Calculated properties

Crystal & Space group & System & Method & Remark & Result \\
\hline
cubic Mo & Im$\bar{3}$m & bound vacancy–nitrogen pair, N adjacent to 5 Mo & r²SCAN & not checked against measurements & binding energy of interstitial N to the vacancy (positive if they attract, without zero-point energy) 1.98 eV; binding energy of interstitial N to the vacancy (positive if they attract, with zero-point energy) 1.99 eV \\
Bi at the Cu(111)/α-Al$_2$O$_3$(0001) coincidence interface with Al-terminated α-Al$_2$O$_3$ & - & Γ = 1/0.72 atoms/nm², 13:4 interface supercell, twisted by 13.9°, Al$_2$O$_3$ lattice strained -4.2% and -4.2% & RPBE & the same calculation in r2SCAN missed its lab check; an idealized interface, with no sites tried inside the Al2O3; the cell's two interfaces act on each other across the thin layer; the fracture surfaces are metastable & Rice-Wang change in the work of separation per solute atom (negative if embrittling) (solute on the Cu fracture surface) -1.46 eV \\
orthorhombic intermetallic HfAl & Cmcm & substitutional C (C_Al) in the off-centre configuration & GGA-PBEsol & not checked against measurements & formation energy relative to that of C's most stable site (extreme Hf-rich limit, where a native defect costs no energy) 1.77 eV; formation energy relative to that of C's most stable site (extreme Al-rich limit, where a native defect costs no energy) 2.93 eV; formation energy relative to that of C's most stable site (chemical potentials midway between their two extremes) 2.35 eV \\
reaction C2* → 2 C* on Si-terminated ZrSi2(021) (axes c < a < b) & - & - & rev-vdW-DF2 & not checked against measurements & reaction energy (each species adsorbed separately) -0.55 eV \\